{"compound": "B2 NiGa (1 0 0)", "space_group": "Pm-3m", "system": "terminated by half a plane of Ga over Ni", "method": "DFT-r2SCAN", "surface energy σ [J m⁻²]": 1.79}
{"compound": "H1 O8 P2 Rb1 Zn2", "space_group": "P-1", "system": "vanadium replacing zinc, Wyckoff position 2i (0.31, 0.39, 0.89), at the chemical potential limit that most favours the defect", "method": "r2SCAN with HSE06 band edges", "midgap formation energy [eV]": 1.10}